DFT results

Formula & Space group & System & Theory & Remark & Result \\
\hline
Rb2CdSnCl6 & R-3 & - & SevenNet-l3i5 (machine-learned potential) & - & ΔH$_f$ -1.5 eV per atom \\
Mg2MnAu9 & P4/mmm & neutral Mg-on-Au antisite (site 1 of 4), 24-atom cell & r²SCAN & - & average displacement of first-nearest-neighbor atoms away from the defect site -0.028 angstrom; largest displacement magnitude among host-lattice atoms 0.049 angstrom \\
Ba$_4$Ti$_4$P$_7$N & I$\bar{4}$2m, tetragonal & - & GGA-PBEsol & - & cell volume per atom 23 Å3/atom \\
yttrium nitride (Y$_4$N$_3$) & I4/mmm, tetragonal & - & GGA-PBEsol & doubtful: it relaxed to a cell whose proportions differ from the given one's by over 8% & DOS within ~0.4 eV of E$_F$ 0.361 states/eV per atom \\